DFT results

According to DD-r2SCAN, the (V(O) + W(Hf)) complex in HfZrO₄ [Pc, No. 7] (chemically ordered alloy, most stable configuration at every charge state) (remark: the spin is unsure; not checked against measurements) has a relaxation volume ΔV_rel of the +2 charge state, Fermi energy at the valence band edge of -5.3 Å^3, a defect relaxation volume in charge state +2 at EF = E_CBM of -0.9 Å^3, a change in formation energy per unit tensile biaxial strain in the (001) plane for charge state +2 with the Fermi level at the valence band maximum of 38 meV/% and a first derivative of the defect formation energy with respect to tensile strain, [100] uniaxial stress, q = +2, Fermi level pinned at the top of the valence band of -38 meV/%.
At the HSEsol level, the (Sn(Ga) + Ca(Ga)) complex in α-GaN (lowest formation energy configuration for each q) (remark: not checked against measurements) shows a relaxation volume ΔV_rel of the 0 charge state of 16.7 Å^3, a strain derivative of the formation energy in charge state 0 under tensile biaxial strain in the (001) plane of -390 meV/%, a lowest slope of formation energy vs. tensile strain among defect orientations, uniaxial stress along [100], charge 0 of -132 meV/% and a strain derivative of the defect formation energy for uniaxial stress along [100] (tensile strain positive), charge state 0, maximum over defect orientations of -130 meV/%.
According to r2SCAN, migration of the fluorine interstitial in Ti₂CN [I4₁/amd, No. 141] (F substituting for N and displacing it when at rest, top saddle along the 3D diffusion path, F bonded to 3 Ti, 2 N and 2 C, host N shifted off ideal lattice positions) (remark: rough, from a coarse k-mesh) has a relaxation volume ΔV_rel of 14.8 Å^3.
According to DD-r2SCAN, Mn(Al) in rhombohedral perovskite LaAlO₃ (lowest formation energy configuration for each q) (remark: rough, as the host's stress is far from linear; not checked against measurements) has a relaxation volume ΔV_rel of the +1 charge state, Fermi energy at the valence band edge of 0.9 Å^3 and a defect relaxation volume in charge state +1 at EF = E_CBM of -0.5 Å^3.